crystal, symmetry, method, mean atomic volume [Å3/atom]
KLiGeCl6, F-43m, HSE06 hybrid DFT, 25.5
AlBNAs, Pmm2, DFT-LDA, 11.8